First-principles data

Crystal & Theory & Remark & Reaction energy (each species adsorbed separately) [eV] \\
\hline
the reaction SiCl* + H* → HCl* + Si* on Mo(321) & rev-vdW-DF2 & not checked against measurements & 1.38 \\
CHICO* + O* -> CICO* + OH* on Ru (0001) & RPBE//rev-vdW-DF2 & not checked against measurements & 3.41 \\